Simulation summary

At the PBEsol ΔSCF on r²SCAN geometries level, the (Sb_Si–Ge_Si) defect complex in Si-I (charge +1, atom: Sb with 3 Si at 2.55 Å and 1 Ge at 2.60 Å, part of the defect) (remark: such values missed their lab check, which had only other elements; one k-point can split like atoms by about 0.3 eV) shows a Sb 3d core-level binding energy shift relative to substitutional Sb on the Si site in charge state +1 of -0.04 eV.